Formula; System; Theory; Remark; Result
bare (100) surface of MgO; "etch step *OH + *OH → *O + H2O(g) (H2O forming from OH and a neighbouring OH; once the site has reacted with 2 HBr), cell area 1.41 nm²"; r²SCAN+rVV10; "not checked against measurements; the initial surface may have a lower form"; "reaction energy E_rxn with the separated products as the final state 1.99 eV; reaction energy (to the adsorbed products, before desorption) 0.77 eV"
otherwise clean Si(001)-2×1 with one Ge atom substituted at the nearest equivalent top-layer site that is not bonded to the site; reaction H* + H* → H2(g) (recombinative desorption) at neighbouring atoms of two dimers in one row (Si-H and Si-H), 2.36 nm² supercell; HSE06-D3(BJ)//r²SCAN+rVV10; "not checked against measurements; a bare dimer is flat rather than buckled in some state"; "energy change of reaction, final state = separated products 1.84 eV; reaction energy to the adsorbed products, before desorption 2.09 eV"
amorphous Si3N4 surface with 4.3 NH2 nm⁻² and 4.3 NH nm⁻²; "reaction BuCCH → C6H10* (in which the surface's Si-N bond parts; BuCCH = 1-hexyne), surface cell area 1.16 nm²"; r²SCAN+rVV10; "not checked against measurements; its edge-sharing tetrahedra may be unusually reactive; one patch of a glass that a learned potential made; the slab has a lower form"; final-state energy with products adsorbed, relative to reactants at infinite separation -1.77 eV
dissociation of adsorbed HCN into adsorbed CH and N on Rh(111); -; RPBE//rev-vdW-DF2; not checked against measurements; reaction energy with each species adsorbed separately -0.63 eV
clean Ge(001)-2x1; "reaction Sn (second layer) + Ge (top layer) → Sn (top layer) + Ge (second layer) (direct exchange between the top two layers; the two bonded atoms swap places directly, with no adatom or vacancy to help), 2.56 nm² supercell"; rev-vdW-DF2//r²SCAN+rVV10; "not checked against measurements; a bare dimer is flat rather than buckled in some state"; "reaction energy -0.21 eV; ΔE_r (product at best site found) -0.29 eV"
the reaction WOF* → WF* + O* on Si-terminated tetragonal WSi2(112); -; RPBE//rev-vdW-DF2; "this method puts whole depositions too far uphill; the surface itself rearranges"; reaction energy with each species adsorbed separately 0.10 eV
CCCC_ad → CCC_ad + C_ad step on the Si-terminated PtSi(011) slab (bulk cell with b < a < c); -; r²SCAN+rVV10//rev-vdW-DF2; "not checked against measurements; the surface itself rearranges"; reaction energy with each species adsorbed separately 2.15 eV
breakdown of TiH(NH2)Cl already adsorbed on N/Ti-terminated TiN(100) into TiHCl* and NH2*; -; RPBE//rev-vdW-DF2; this method puts whole depositions too far uphill; reaction energy with each species adsorbed separately 1.33 eV
SiH2Cl2(ads) → SiHCl2(ads) + H(ads) on TiSi2(111) (C54 phase, Si termination, Br precoverage 8.8 nm⁻²); supercell area of 1.36 nm²; r²SCAN+rVV10//rev-vdW-DF2; "not checked against measurements; the surface itself rearranges; the layer rearranges into a lower form than its reference; the layer rearranges into a higher form than its reference, and a lower one may exist; an adsorbed state may be short-lived; the layer has a lower arrangement that the search missed; the search may have missed a lower arrangement of the layer; may include a further rebuilding of the surface; the layer is metastable"; reaction energy with each species adsorbed separately 0.53 eV
reaction Ir(acac)(CO)2* + O* → Ir(acac)(CO)* + CO2* on Ir(111); acac: acetylacetonate; rev-vdW-DF2; this method puts whole depositions too far uphill; reaction energy with each species adsorbed separately 0.73 eV
loss of one H atom from adsorbed CH3CHC to the Al/Sc-terminated Al3Sc(111) surface, leaving CH2CHC* and H*; -; optB88-vdW//rev-vdW-DF2; not checked against measurements; reaction energy with each species adsorbed separately 0.25 eV
surface step AlH(CH3)2Cl* + Rh(CO)2* → Rh(CH3)(CO)2* + AlH(CH3)Cl* on the Al/Rh-terminated (110) face of RhAl; -; optB88-vdW//rev-vdW-DF2; "this method puts whole depositions too far uphill; a bond is so stretched that an adsorbate may be little more than its pieces"; reaction energy with each species adsorbed separately 0.15 eV
dissociation of adsorbed CH3CH(CH)NC(CH3)O into adsorbed CH3CH(C)NC(CH3)O and H on Co(0001); -; r²SCAN+rVV10//rev-vdW-DF2; not checked against measurements; reaction energy with each species adsorbed separately 0.07 eV
OH-terminated amorphous Al2O3 (7.2 OH nm⁻²); reaction OH* + OctSH → C8H17S* + H2O (OctSH = 1-octanethiol), surface cell area 2.22 nm²; optB88-vdW//r²SCAN+rVV10; "not checked against measurements; one patch of a glass that a learned potential made; the slab has a lower form"; "final-state energy with products adsorbed, relative to reactants at infinite separation -0.57 eV; reaction energy from the separated reactants to the separated products -0.16 eV; overall reaction energy, separated reactants to separated products (annealed surface) -0.32 eV; by-product desorption energy 0.41 eV"
reaction (EtCp)* → cyclo[C(CHCH3)CHCHCHCH]* + H* on Al/Ir-terminated IrAl(110); -; r²SCAN+rVV10//rev-vdW-DF2; not checked against measurements; reaction energy with each species adsorbed separately -0.58 eV
bare (10-10) surface of AlN; "etch step *AlBr + HBr(g) → *AlBr-Br + H (on 1 N) (HBr splitting its H-Br bond; once the site has reacted with 1 HBr), cell area 0.93 nm²"; rev-vdW-DF2//r²SCAN+rVV10; "not checked against measurements; other bonds change too; the product isn't quite the equation's"; reaction energy from separated reactants to product -2.91 eV
dissociation of adsorbed CH3NH into adsorbed CH3N and H on Ru(10-11); -; RPBE//rev-vdW-DF2; not checked against measurements; reaction energy with each species adsorbed separately -0.74 eV
the reaction (EtCp)* → cyclo[C(CHCH3)CHCHCHCH]* + H* on Ni/Si-terminated NiSi(111); -; r²SCAN+rVV10//rev-vdW-DF2; not checked against measurements; reaction energy with each species adsorbed separately 0.09 eV
dissociation of adsorbed CH3NH2 into adsorbed CH2NH2 and H on Cu(111); -; optB88-vdW//rev-vdW-DF2; not checked against measurements; reaction energy with each species adsorbed separately 0.99 eV
OH-terminated amorphous HfO2 (6.7 OH nm⁻²); "reaction C3H7O* → C3H6 + O* + H* at a full inhibitor layer of isopropanol (bound by iPrOH + OH* → C3H7O* + H2O; 5.0 per nm²), surface cell area 1.19 nm²"; r²SCAN+rVV10; "this method missed its lab check on layers' densities and losses; one patch of a glass that a learned potential made"; "heat of reaction at the DFT energy level (ΔE), to adsorbed products 0.87 eV; overall reaction energy to the desorbed, non-interacting products 1.24 eV; by-product desorption energy 0.38 eV"
elementary step *WOF4 + *BH2 → *WOF3 + *BH2F on the W(110) surface; -; rev-vdW-DF2; this method puts whole depositions too far uphill; reaction energy with each species adsorbed separately -0.55 eV
the reaction (MeCp)* → cyclo[C(CH2)CHCHCHCH]* + H* on Pt(111); -; r²SCAN+rVV10//rev-vdW-DF2; not checked against measurements; reaction energy with each species adsorbed separately -0.47 eV
MoF5* + Si* → MoF4* + SiF* on Si-terminated Mo3Si(110); -; RPBE//rev-vdW-DF2; "this method puts whole depositions too far uphill; a bond is so stretched that an adsorbate may be little more than its pieces"; reaction energy with each species adsorbed separately -0.96 eV
amorphous WO3 with 4.1 OH per nm² (a model of tungsten's native oxide); reaction Mo(C6H6)2 → C12H11Mo* + H* (by C-H scission), 1.46 nm² cell; r²SCAN+rVV10; "not checked against measurements; a structure isn't fully relaxed; one patch of a glass that a learned potential made; the path was followed in a higher electronic state"; final-state energy with products adsorbed, relative to reactants at infinite separation -0.35 eV
ligand dissociation step on Al-terminated gamma-TiAl(110) (Al(N(CH3)2)F2* → AlF2* + N(CH3)2*); -; rev-vdW-DF2; this method puts whole depositions too far uphill; reaction energy with each species adsorbed separately 0.49 eV
scission of surface-bound Mo(CH2CHCH2)(CO) into surface-bound Mo(CO) and CH2CHCH2 on Mo(110); -; optB88-vdW//rev-vdW-DF2; this method puts whole depositions too far uphill; reaction energy with each species adsorbed separately 0.28 eV
hydroxylated monoclinic ZrO2(-111) with 4.5 bridging OH nm⁻²; reaction O-H* + HfCl4 → O-HfCl3* + HCl, surface cell area 1.33 nm²; HSE06-D3(BJ)//r²SCAN+rVV10; not checked against measurements; "final-state energy with products adsorbed, relative to reactants at infinite separation -2.86 eV; reaction energy from the separated reactants to the separated products -2.25 eV; by-product desorption energy 0.61 eV"
α-cristobalite SiO2(101) with 4.9 F per nm²; etch step (*O)3SiF + CF3(g) → (*O)2SiF• + *OCF3 (CF3• breaking the Si-O back bond, from the O side), 1.63 nm² cell; HSE06-D3(BJ)//r²SCAN+rVV10; "not checked against measurements; other bonds change too"; reaction energy from the separated reactants to the product 0.81 eV
Ru(CH3NC(CH3)NCH2)* → Ru* + CH3NC(CH3)NCH2* on the Al-terminated RuAl(100) surface; -; RPBE//rev-vdW-DF2; this method puts whole depositions too far uphill; reaction energy with each species adsorbed separately -0.06 eV
the reaction CH3Cl* → CH3* + Cl* on Si-terminated ZrSi2(021) (axes c < a < b); -; RPBE//rev-vdW-DF2; not checked against measurements; reaction energy with each species adsorbed separately -2.18 eV
PSG with a 1:8 P:Si atomic ratio (modeled as Si32P4O74); reaction Si-O + HCl → Si-Cl + H-O of one molecule with one Si-O bond, one site chosen for a low-lying TS, d(Si–O) = 1.63 Å, ∠Si–O–Si = 127°, 4 O on the attacked Si, 2 Si on the leaving O; r²SCAN on r²SCAN+rVV10 geometries; "the same calculation in r2SCAN+rVV10 missed its lab check on reaction energies; the glass is a bond-switching model"; ΔE_r with respect to the isolated gas molecule and the empty glass host (exothermic if < 0) 0.45 eV
Re(0001) with a terrace Cl coverage of 3.8 nm⁻²; etch step *ReCl3 + *Cl → ReCl4(g) (the Re is an adatom, and takes Cl from the terrace), 1.05 nm² supercell; rev-vdW-DF2//r²SCAN+rVV10; "not checked against measurements; the open-shell product is less sure"; "reaction energy with the separated products as the final state 5.49 eV; desorption energy of the gaseous product from its lowest adsorbed form found 5.20 eV"